According to r²SCAN, a neutral aluminum monovacancy in wurtzite aluminum nitride (calculated in a cell of 36 atoms) has a total magnetic moment per cell of 3 Bohr magnetons.